Simulation summary

Q: What does WC give for a (001)-oriented G-phase MnAl₁₂ surface (11.1 Å slab)?
A: The calculated energy band gap is 0.00 eV.

In experiments on bulk Si (phase not stated), the band gap is 1.12 eV (near room temperature).
Task: estimate the WC result for a (001)-oriented beta-tin Si surface (7.9 Å slab).
Answer: calculated energy band gap 0.00 eV

Q: What does HSE06@PBE give for InGaAl₂N₄ [No. 6]?
A: The calculated energy band gap is 2.73 eV.

Experiment gives Si0.5Ge0.5 (alloy, amorphous) an optical gap of 1.43 eV (film, hydrogenated a-Si,Ge:H, about 50 at.% Ge, magnetron sputtered, Tauc plot).
Q: What does HSE06@PBE give for a (110)-oriented zinc blende Si₀.₅Ge₀.₅ surface (slab thickness 7.8 Å, H-passivated)?
A: The calculated energy band gap is 1.85 eV.